Simulation summary

Q: What does r2SCAN give for a platinum atom occupying a zinc lattice site (Pt<sub>Zn</sub>) in ordered Mg<sub>0.125</sub>Zn<sub>0.875</sub>Se (space group #216) (ordered alloy, Wyckoff position 4b, coordinated by 4 Se at an average distance of 2.47 Å) (remark: this charge state isn't settled)?
A: The shortest Pt–Se bond length, q = +1 is 2.50 Å and the distance of the Pt atom from the lattice site, charge +1 is 0.03 Å.